First-principles data

SnSeTe, 2D form, keeping the MoSeTe lattice by PBE => average distance from each atom to its closest neighbor 2.989 Å, out-of-plane distance between the outermost atoms 5.125 Å, ⟨d⟩ from the Sn site to its 6 NNs 3.100 Å
Sr4In2PN (#38), uniaxial strain ε = -1% along [100] by PBE (remark: doubtful: the average over energy may be far from the value at the Fermi level itself, and can even change the other way) => density of electronic states g(E) within roughly 0.2 eV on either side of the Fermi level 0.494 states/eV per atom
TiW2NbSi4 (#25), uniaxial ε_[010] = +2%, ε_⊥ = 0 by r²SCAN => average distance from each atom to its closest neighbor 2.614 Å, distance from tungsten to the closest atom in its first coordination shell 2.580 Å, distance from W to its farthest first-shell neighbor 3.119 Å
Fe3CoPt3Ni5 (#25) by r²SCAN => density of electronic states g(E) within roughly 0.4 eV on either side of the Fermi level 0.553 states/eV per atom, near-E_F spin polarization -48.25 %, maximum local spin moment 3.310 μB
ZrCl4 (P2/c), at 8 GPa by GLLB-SC => electron effective mass m* 1.08 mₑ
InGa5N6 (R3), +0.8% biaxial strain in the (11-20) plane by PBE => average volume per atom 12.6 Å3/atom
Na2CoMnO4 (#119) by PW91 (remark: doubtful) => density of electronic states g(E) within roughly 0.2 eV on either side of the Fermi level 0.862 states/eV per atom, near-E_F spin polarization -61.03 %
Zn2HfSiO6 (#146) by PBEsol => electron effective mass m* 0.36 mₑ